Computed values

RbEu2O(BO3) (C2/c)
functional: DFT (PBE)
calculated density: 6.03 g/cm3
ΔE vs. competing phases: 116 meV/atom
cohesive energy (E_coh): 5.34 eV atom⁻¹

Bi2 S6 Sr5 Te2 (No. 164)
functional: r2SCAN+rVV10
theoretical E_gap: 1.4 eV

Mn1 O3 Pb1 (No. 166), compare: structure
functional: LDA against the same structure
relative energy ΔE_LDA with respect to the trial's reported lower-energy structure: 35 meV/atom

I2 La3 Te2 (No. 166)
functional: r2SCAN+rVV10
formation energy per atom: -1.7 eV atom⁻¹

NiAs-type TiSb (P63/mmc)
functional: anisotropic Eliashberg theory in PBEsol
superconducting critical temperature Tc (anisotropic Migdal–Eliashberg): 0.1 K

Ca1 Se2 Te2 Y2 (No. 10)
functional: HSEsol
theoretical E_gap: 1.6 eV

α-BiF3
functional: DFT (PBE)
magnetic moment: 0.0 μB/atom

Ru1 Te1 Ti1 (No. 216)
functional: r2SCAN meta-GGA
bulk modulus B0: 159 GPa

Ru2 Sc3 Si3 (No. 63)
functional: r2SCAN meta-GGA
V/N: 17 A^3/atom

AuTeBr (P21/c)
functional: r2SCAN+D4
formation energy per atom: -0.2 eV atom⁻¹

Co1 Cs2 S2 (No. 72)
functional: r2SCAN meta-GGA
calculated density: 4.07 g/cm3
ΔE vs. competing phases: -44 meV/atom
cohesive energy (E_coh): 3.45 eV atom⁻¹

Br1 N1 Si1 (No. 29)
functional: r2SCAN+D4
calculated density: 3.57 g/cm3
ΔE vs. competing phases: 12 meV/atom

Pt5SiSb (P4/mmm)
functional: r2SCAN meta-GGA
shear elastic modulus: 26.1 GPa
elastic modulus (E): 75 GPa

Cs1 Cu1 Te3 Zr1 (No. 10)
functional: r2SCAN+rVV10
calculated density: 5.62 g/cm3
ΔE vs. competing phases: 31 meV/atom
cohesive energy (E_coh): 4.01 eV atom⁻¹
D(EF): 0.09 per eV per atom

Fe1 Li1 Si1 (No. 11)
functional: r2SCAN meta-GGA
max. atomic moment: 2.26 Bohr magnetons
magnetization: 0.00 T
magnitude of the spin polarization at the Fermi level: 0.0 %
magnetic energy difference ΔE = E_other − EFM (lowest-energy other order): -38 meV per magnetic atom

Ca1 Cu1 Lu1 S3 (No. 11)
functional: HSEsol
V/N: 20 A^3/atom